DFT results

* CoRbS2 in C2/c: r2SCAN+rVV10 largest local moment 2.39 μB, magnetisation μ_0M 0.12 T, lowest energy among non-FM spin configurations, referenced to FM -97 meV per magnetic atom
* CdNi4Ce in F-43m: r²SCAN largest local moment 0.06 μB, magnetisation μ_0M 0.01 T, magnitude of the spin polarization at the Fermi level 8 %, lowest energy among non-FM spin configurations, referenced to FM 0.0 meV per magnetic atom
* AlB2-type plutonium diboride: GGA-PBE largest local moment 3.96 μB, magnetisation μ_0M 0.00 T, magnitude of the spin polarization at the Fermi level 0.0 %, lowest energy among non-FM spin configurations, referenced to FM -167 meV per magnetic atom
* Pt6Rh9Ti3H2 in C222: r²SCAN largest local moment 0.29 μB, magnetisation μ_0M 0.00 T, magnitude of the spin polarization at the Fermi level 0.0 %, lowest energy among non-FM spin configurations, referenced to FM -1 meV per magnetic atom